Simulation summary

According to DFT-HSE06, RhPt (P4/nmm) has a density of electronic states g(E) within roughly 0.2 eV on either side of the Fermi level of 0.867 states/eV per atom and an average electron speed at the Fermi level of 6.232 10⁵ m/s. According to DFT-HSE06, F₂KTl (R3̄m) has a formation energy per atom of -2.26 eV atom⁻¹. At the DFT-PBEsol level, Pt₂Si₂TiZr (P4̄m2) shows an average volume per atom of 17.6 Å³/atom. According to DFT-r2SCAN, AgAl₂LaPt₂ (Cccm) has an ω_max(Γ) of the simulation cell of 365.8 cm⁻¹. At the DFT-HSE06 level, Al₂BGaP₄ (Pm) shows a calculated min. direct gap of 1.651 eV. According to DFT-PBEsol, SSbTe (C2/m) has an average volume per atom of 30.3 Å³/atom. According to DFT-PBEsol, As₂Ga₂In₅N₅ (R3m) (under 3 GPa pressure) has a calculated band-gap energy of 0.00 eV. According to PET-OMAD-S (machine-learned potential), N₃ScW (P2₁/m) has a K0 of 134 GPa. According to DFT-r2SCAN, Mn₂Pb₂Y (I4/mmm) (remark: not the ground state) has a net magnetic moment μ of 1.60 μB/atom. According to DFT-r2SCAN, Pt2Ni2CuRu3 (Fmmm) (+2% biaxial strain in the (001) plane) has a density of electronic states g(E) within roughly 0.2 eV on either side of the Fermi level of 1.543 states/eV per atom, a strain-induced change in total energy of 9.623 meV/atom and an average in-plane stress (tensile positive) of 5.619 GPa. At the DFT-r2SCAN level, NiOZr₃ (Cmcm) (biaxially strained by +1.5% in the (010) plane) shows a lowest zone-center optical phonon frequency (negative if imaginary) of 90.01 cm⁻¹. According to DFT-r2SCAN, LiScTe₂ (R3̄m) has a harmonic average of the effective mass of holes over crystal directions of 0.309 m_0. According to DFT-r2SCAN, Pt₃SrTl₂ (P6/mmm) has a theoretical density of 13.78 g/cc, a mean nearest-neighbour distance of 2.878 Å, a unit-cell parameter a of 5.830 Å, a lattice parameter c of 4.427 Å and an average of the 6 shortest interatomic distances from the Tl site of 2.781 Å. According to DFT-HSE06, La₄O₄STe (Cmmm) (+1.6% biaxial strain in (100), no Poisson relaxation) has a calculated min. direct gap of 3.322 eV. At the DFT-PBEsol level, AgBa₂ (R3̄m) shows an average volume per atom of 48.1 Å³/atom. At the DFT-r2SCAN level, AlAsGaN (P3m1) (under 9 GPa pressure) (remark: doubtful) shows a ρ0λ along c of 96.16 10⁻¹⁶ Ω m².